First-principles data

crystal  symmetry  method  result  lab value
ZrRhGa₂  Cmcm  r²SCAN  ΔHf -0.79 eV/atom  -
La₂GaBi₄  P-4m2  r2SCAN+rVV10  volume-normalised absorption cross-section of a small spherical particle in water over 400–700 nm 13 μm²/μm³; volume-normalised absorption cross-section of a small spherical particle in water over 700–1350 nm 5.0 μm²/μm³  -
ordered SrIn₀.₈Al₀.₂  P4/mmm  r²SCAN  L* 80; redness (a*) 4; colour coordinate b* -6; C* value in CIELAB color space 7  -
Sc₃Rh₄Sn  R-3m  r²SCAN  ħω_p 3.61 eV; Fermi velocity vF (rms) 3.15 ×10⁵ m/s; ρ0λ product 13.9 ×10⁻¹⁶ Ω m²; smallest principal plasma frequency 3.56 eV; Drude plasma energy (maximum over directions) 3.70 eV; figure of merit ρλ along the optimal transport axis 13.3 ×10⁻¹⁶ Ω m²  -
RbYBeTe₃  Cmcm  r2SCAN+rVV10  average volume per atom 32.9 A^3/atom  -
PtS₂Cl₈  P2₁/c  r2SCAN+rVV10  Bader volume averaged over Pt sites 14.9 Å^3; Bader volume averaged over S sites 16.5 Å^3; Bader volume averaged over Cl sites 27.4 Å^3  -
BaVS₃  Pnma  r²SCAN  E_above_hull 9 meV atom⁻¹; E_coh 4.78 eV/atom; calculated density 3.98 g/cm3  BaVS3 (hexagonal, P63/mmc): density = 4.28 g/cm³ (X-ray diffraction)
Tl₂ZrBr₆  R-3  r2SCAN+rVV10  average volume per atom 31.7 A^3/atom  -
Sc₆Rh₅Pd  Immm  r²SCAN  3d orbital population per Sc atom (occupied states) 1.8; occupied Sc 3d band centre relative to EF -2.75 eV; 4d orbital population per Rh atom (occupied states) 8.4; occupied Rh 4d band centre relative to EF -2.97 eV; 4d orbital population per Pd atom (occupied states) 9.3; occupied Pd 4d band centre relative to EF -3.99 eV  -
K₂TlLaO₄  P2/m  r²SCAN  energy separation ΔE to the next valence band 0.00 eV  -
LiCuF₆  C2/c  r²SCAN  m*_DOS (electrons) 2.3 m₀; Nc at room temperature 8.8e+19 per cm³; energy offset of the second conduction band from the first 0.17 eV; effective mass (holes) 15 m₀; hole DOS effective mass 22 m₀; effective valence band density of states (300 K) 2.7e+21 per cm³  -
KFePaO₅  C2/c  HSE06  magnitude of the largest Fe magnetic moment within atomic spheres 3.13 Bohr magnetons  -
Na3Mn3CrS8  R-3m  r²SCAN  absolute value of eQV_zz/h at the manganese nucleus 6.56 MHz; highest nuclear quadrupole resonance frequency of manganese 1.76 MHz; Vzz(Cr) 0.52 ×10²¹ V/m²; Cr quadrupolar asymmetry parameter ηQ 0.00; absolute value of eQV_zz/h at the chromium nucleus 1.88 MHz; highest nuclear quadrupole resonance frequency of chromium 0.941 MHz  -
Ba2AgGa3  Fmmm  r²SCAN  N_5d(EF) of Ba in states/(eV·Ba atom) 0.51; N_4d(EF) of Ag in states/(eV·Ag atom) 0.047; N_4s(EF) of Ga in states/(eV·Ga atom) 0.027; N_4p(EF) of Ga in states/(eV·Ga atom) 0.64  -
YTiNi₂  P4/mmm  r²SCAN  stiffness matrix element C11 196 GPa; stiffness matrix element C12 71.7 GPa; stiffness matrix element C13 82.9 GPa; stiffness matrix element C33 220 GPa; stiffness matrix element C44 30.0 GPa; stiffness matrix element C66 52.1 GPa  -
Am3O3S  R-3  r²SCAN  N_6d(EF) of Am in states/(eV·Am atom) 0.12; N_5f(EF) of Am in states/(eV·Am atom) 1.63; N_2p(EF) of O in states/(eV·O atom) 0.15; N_3p(EF) of S in states/(eV·S atom) 0.14  -
C₆H₇O₂P  Pna2₁  r2SCAN+rVV10  B/G 2.18; longitudinal elastic wave velocity (vl) 3.54 km s⁻¹; transverse speed of sound 1.89 km s⁻¹; mean sound speed 2.11 km s⁻¹; Debye temp. 297 K; theoretical minimum κL 0.91 W/m-K  -
NbPd₃Se₄  P-43m  r2SCAN+rVV10  mean atoms-in-molecules (AIM) charge on Pd 0.01 e; mean atoms-in-molecules (AIM) charge on Nb 1.52 e; mean atoms-in-molecules (AIM) charge on Se -0.39 e  -
Rb2BeSnTe4  Fddd  r2SCAN+rVV10  4p orbital population per Rb atom (occupied states) 6.0; centre of gravity of the occupied Rb 4p states with respect to the top of the valence band -11.42 eV; 5s orbital population per Sn atom (occupied states) 1.3; centre of gravity of the occupied Sn 5s states with respect to the top of the valence band -7.80 eV; 5p orbital population per Sn atom (occupied states) 2.3; 5s orbital population per Te atom (occupied states) 1.7  -
La₃Ge₃Si  Imm2  r²SCAN  ρλ product along the least favorable axis 47.6 ×10⁻¹⁶ Ω m²  -
Nb₂Fe₃Ni  P6₃/mmc  r²SCAN  hyperbolic window width 0.00 eV; average interband contribution to Im(ε) in the 800–2500 nm range 68  -
Cu₂Zn(SO₃)₂·2H₂O  P2₁/c  r²SCAN  Vzz(Cu) 2.70 ×10²¹ V/m²; Cu quadrupolar asymmetry parameter ηQ 0.87; absolute value of eQV_zz/h at the copper nucleus 14.4 MHz; highest nuclear quadrupole resonance frequency of copper 8.04 MHz; Vzz(Zn) -5.18 ×10²¹ V/m²; Zn quadrupolar asymmetry parameter ηQ 0.40  -
K₆H₅Cl  C2/m  r²SCAN  r²SCAN energy gap without spin-orbit interaction 4.30 eV  -
Y3Mg7  C2/m  r²SCAN  Mg–Mg nearest-neighbor distance 3.11 Å; dNN(Y–Mg) 3.14 Å  -